Task: estimate the HSE result for the Si_2Ge≡Ge• dangling bond with added F, near the SiO2/relaxed Si0.75Ge0.25(001) interface (0.9 Å from interface 1 on the Si0.75Ge0.25 side) (remark: one site in one model; shallow levels aren't counted; a lower structure may be missing).
Answer: thermodynamically stable charge state for all Fermi levels in the Si0.75Ge0.25 gap 0.00 e

Task: estimate the harmonic transition-state theory on r2SCAN+rVV10//rev-vdW-DF2 result for loss of CH3 from adsorbed AlH(CH3)2, giving AlH(CH3)* and CH3*, on Al-terminated Al3Ta(110) already carrying 8.6 CH3O per nm² (A = 1.4 nm²) (remark: the same calculation in rev-vdW-DF2 missed its lab check on clean surfaces' barriers; the surface itself rearranges; the layer rearranges into a higher form than its reference, and a lower one may exist; an adsorbed state may be short-lived; the layer has a lower arrangement that the search missed; only an estimate, as no saddle converged).
Answer: log10 of the forward rate coefficient in s⁻¹ at 200 °C 1.6, log10 of the forward rate coefficient in s⁻¹ at 300 °C 3.3 and log10 of the forward rate coefficient in s⁻¹ at 400 °C 4.5

Task: estimate the r²SCAN result for S at an interstitial site (S_i) in TiSi (Pnma) (lowest-energy site, S coordinated by 4 Ti and 4 Si).
Answer: Bader charge on S -1.48 e and V_Bader(S) 15.4 Å3

Task: estimate the PBEsol ΔSCF on HSE06 geometries result for an N atom (bonded to 1 N at 1.61 Å and 2 Si at 1.69 to 1.78 Å; 0.0 Å from the defect's centre; 3.6 Å into the amorphous Si3N4 from the interface at the Ga face (0001) of GaN) at an N dangling bond (backed by two Si) (charge +1; 3.6 Å into the amorphous Si3N4 from the interface at the Ga face (0001) of GaN) in a stack of Si3N4/GaN (polar faces) (remark: atoms' shifts narrowly missed their lab check; one small model of the interface; includes this model's interface dipole).
Answer: ΔBE(N 1s) vs. the interior average of defect-free GaN 1.28 eV, initial-state N 1s CLS vs. the mean line of the defect-free GaN interior 0.95 eV and core-hole screening term in the nitrogen 1s photoemission shift from the mean line inside the GaN before the defect is introduced 0.33 eV

Task: estimate the r2SCAN+rVV10//rev-vdW-DF2 result for HCHO* decomposition to CH2* and O* on the (111) face of rhodium carrying 1.9 acetylacetonate groups per square nanometer (1.57 nm² cell, acac: acetylacetonate) (remark: not checked against measurements; the slab's lower magnetic state isn't used).
Answer: ΔE_rxn (species adsorbed separately) -0.28 eV

Q: What does LDA on rescaled PBEsol geometries give for the [1-11]-oriented step edge on the (110) face of MoSi2 (C11b structure, unreconstructed, one layer high) (remark: not checked against measurements; not resolved from the numerical error)?
A: The step-step interaction coefficient A (energy per unit length A/w², terrace width w) is 75 meV Å.

Task: estimate the binary-encounter-Bethe (BEB) theory on G0W0 levels//ωB97X-D3(BJ) result for gaseous Ru(MeCp)H (name: hydrido(methylcyclopentadienyl)ruthenium) (remark: not checked against measurements).
Answer: total electron-impact ionization cross section at 50 eV 22.3 Å², total electron-impact ionization cross section at 70 eV 23.1 Å², total electron-impact ionization cross section at 100 eV 22.3 Å², total electron-impact ionization cross section at 200 eV 17.6 Å², total electron-impact ionization cross section at 500 eV 10.3 Å² and total electron-impact ionization cross section at 1000 eV 6.21 Å²

Task: estimate the DLPNO-CCSD(T)/CBS//B3LYP-D4 plus ωB97M-V/SMD solvation result for breaking of the Si-O bond of Si(OH)2F-OH by the OH⁻ anion in aqueous medium (3 added explicit waters, c(etchant) = 1 mol/L, along the associative path) (remark: this method missed its lab check).
Answer: ΔG‡(25 °C, largest rise from reactants or any earlier minimum) 54.5 kJ/mol and log10(k_Eyring/s⁻¹) per bond at 25 °C with 1 mol/L etchant 3.3

Q: What does GGA-PBEsol give for rock-salt Al0.67Sc0.33N co-doped with 2.08 at.% Ca and 2.08 at.% Si (cation basis) (no applied stress, one SQS realization with cell contents Al30Sc16SiCaN48) (remark: the same calculation in r2SCAN+rVV10 missed its lab check)?
A: The total energy difference with respect to the wurtzite phase is 51.2 meV per formula unit.

Task: estimate the RPBE//rev-vdW-DF2 result for the reaction Ru(EtCp)(dmpd)* → Ru(dmpd)* + (EtCp)* on Ru(0001) precovered with 7.5 NH per nm² (1.59 nm² cell, dmpd: 2,4-dimethylpentadienyl) (remark: the layer has a lower arrangement that the search missed; DFT didn't follow the whole path; the reactant is unbound in this method, so this means little).
Answer: barrier height from the adsorbed reactant to the transition state 2.59 eV

Q: What does DLPNO-CCSD(T)/CBS//B3LYP-D4 plus ωB97M-V/SMD solvation give for aqueous Si–H oxidation of SiH3-H with ClO⁻ as the oxidizing agent (stepwise oxidation mechanism, 3 additional explicit waters, etchant concentration 1 mol/L) (remark: this method missed its lab check; no saddle was found, so a constrained structure stands in for it)?
A: The ΔG‡(TS1) vs. separated reactants (Si–O formation, 25 °C) is 59.9 kJ/mol.

Task: estimate the HSE result for an O vacancy with Mg in place of Hf beside it near the interface of monoclinic HfO2(001) on amorphous SiO2 (distance to interface 1 = 0.2 Å, in m-HfO2) (remark: one site in one model).
Answer: spin-only total magnetic moment of the supercell, charge state -1 1 μB and largest Hirshfeld-projected spin on any one atom, an Si atom, charge state -1 0.63 μB

Task: estimate the r2SCAN on r2SCAN+rVV10 geometries result for a Cl atom (bonded to Si of the surface; one of 2 alike) of reacted Cl2 (split into 2 × Cl (on Si)) on bare β-Si3N4(0001) (coverage 0.67 per nm²) (remark: the surface is metastable, as it has a lower form; other products may be lower).
Answer: Cl Bader charge (ground state) -0.73 e, Bader charge on Cl in the core-hole state, including the charge of the hole 0.03 e, core-hole-induced increase in the adsorbate's Bader electron count (overestimates CT) 0.25 and CLS_max − CLS_min for Cl 2p3/2 over like atoms (initial state) 0.11 eV

Task: estimate the CCSD(T)//ωB97X-D3(BJ) result for the gas-phase dissociation InF3(SMe2) → InF2(SMe2) + F (remark: not checked against measurements).
Answer: dissociation energy at 0 K 4.79 eV

Q: What does r²SCAN give for C on Ta's site in Aurivillius-phase SrBi2Ta2O9 (Cmc21)?
A: The Bader charge on C for defect charge state q = +3 is 2.30 e and the Bader charge on C for defect charge state q = -1 is 2.33 e.

Q: What does r2SCAN on r2SCAN+rVV10 geometries give for an unsupported monoclinic θ-Al2O3(010) film (C2/m, 10 cation layers) (reference cell for hkl: 11.8 × 2.9 × 5.6 Å, adsorbate loading per face: 6 H2O per 64 Å²) (remark: not checked against measurements; sensitive to the arrangement of H)?
A: The vacuum-level difference ΔE_vac between the two sides (absolute value) is 0.00 eV.